Simulation summary

Sc3La3As2S in Cm, no. 8 was studied in SevenNet-l3i5 (machine-learned potential) (remark: doubtful: the cell and its end members may not have kept one structure), where its energy of mixing from Sc6As2S and La6As2S in the C2/m structure equals 28.62 meV/atom.